Calculated properties

Within r²SCAN, Cs₂Zn₃N₂S [#7] is found to have a density of 4.31 g/cm³, an energy above competing phases of 55 meV/atom and a cohesive energy of 2.72 eV/atom. Within r²SCAN, Mn2VPN4 [P21] is found to have a density of 4.67 g/cm³, an energy above competing phases of 136 meV/atom and a cohesive energy of 4.92 eV/atom. NaCo2MnO6 [P1] was studied in r2SCAN+U, where its density equals 4.18 g/cm³ and its energy above competing phases equals 24 meV/atom. Within r²SCAN, lutetium oxyfluoride (LuOF) [#216] is found to have a density of 9.46 g/cm³, an energy above competing phases of 74 meV/atom and a cohesive energy of 6.76 eV/atom.